Computed values

When the (010) face of FeB-type TiSi (Pnma) (10.9 Å film) is calculated with r²SCAN, the surface formation energy is 2.02 J m-2.